Compound; Symmetry; Case; Method; Remark; Result
HfZr5Ga3N3; Cm; -; PBEsol; -; bulk modulus K 156 GPa
TiCoAgCu; P4mm; at 8 GPa; r2SCAN+rVV10; -; computed band gap 0.00 eV
Nb3MoRu2; Cmmm; (001) in-plane biaxial strain of +0.75%; SOGGA; -; "DOS within ~0.2 eV of EF 0.737 states/eV per atom; energy relative to the unstrained structure 1.854 meV per atom; average in-plane stress (tensile positive) 2.921 GPa"
BaCdPH; P63mc; -; PBEsol; -; bulk modulus K 50 GPa
NbB4; P63/mmc; -; LDA; -; DOS within ~0.2 eV of EF 0.304 states/eV per atom
AlGaTe3; Cc; -1% biaxial strain in the (100) plane; LDA; -; atomic volume 29.4 A^3/atom
NdTaSbO; P4/nmm; -; HSE06; -; magnetic moment per atom 0.69 μ_B/atom
Sc2GaSi2; P4/mbm; -; optPBE-vdW; -; formation energy from the elements -0.61 eV per atom
Ga2Te5; I4/m; [001], [110] shear strain component = +3.6%; r2SCAN; -; "energy relative to the unstrained structure 2.106 meV per atom; tangential stress 0.574 GPa"
Ga2AlPAs2; I-4m2; -; OFR2; -; atomic volume 21.7 A^3/atom
NaZnSeH; R-3m; -; vdW-DF3-opt2; doubtful: it includes the strain energy of another functional's geometry; formation energy from the elements -0.59 eV per atom
CoPt5Fe2; I4/mmm; -; r2SCAN; -; formation energy from the elements -0.29 eV per atom